According to HSE06@PBE, a 2D sheet of MoSeS (space group P-3m1) (1L nanosheet) (remark: doubtful) has an electron affinity of 3.16 eV.